DFT results

A neutral Ni-on-B antisite (Ni(B)) (3-fold site) in B4 Ce1 Ni1 in I4/mmm, tetragonal (cell size N_atoms = 24) was studied in HSE06 hybrid DFT, where its D(E) averaged from about 0.4 eV below to about 0.4 eV above EF equals 0.418 states/eV per atom.

A neutral Hf-on-Sn antisite (Hf(Sn)) in Hf6 Rh1 Sn2 in P-62m, hexagonal (cell size N_atoms = 27) was studied in DFT (PBEsol), where its D(E) averaged from about 0.4 eV below to about 0.4 eV above EF equals 0.842 states/eV per atom.

Within WC, N3 Sc2 Y1 in P-3m1, trigonal is found to have a D(E) averaged from about 0.4 eV below to about 0.4 eV above EF of 0.043 states/eV per atom.

Ag1 Ca2 Si3 in Fmmm, orthorhombic was studied in r2SCAN-L, where its D(E) averaged from about 0.4 eV below to about 0.4 eV above EF equals 0.205 states/eV per atom.

Within rev-vdW-DF2, S substituting for N (site 3 of 4) in Hf7ZrN8 in P-1 (1 in 16) is found to have a D(E) averaged from about 0.4 eV below to about 0.4 eV above EF of 0.306 states/eV per atom.

Mn1 Pb1 Sn1 in Ima2, orthorhombic was studied in DFT (PBEsol), where its D(E) averaged from about 0.4 eV below to about 0.4 eV above EF equals 0.692 states/eV per atom, its spin polarization near EF equals -18.63 %, its maximum spin magnetic moment on a single atom equals 2.676 μ_B and its mixing enthalpy with respect to I4/mcm MnSn2 and I4/mcm MnPb2 equals 32.35 meV/atom.

A Fe dopant on a Ge site (Fe(Ge)) in Ge3 Ti5 in P63/mcm, hexagonal (1 out of 12) was studied in HSE06 hybrid DFT, where its D(E) averaged from about 0.4 eV below to about 0.4 eV above EF equals 0.486 states/eV per atom.

Within DFT-LDA, FeCo5Al6 in Cmmm is found to have a D(E) averaged from about 0.4 eV below to about 0.4 eV above EF of 0.444 states/eV per atom.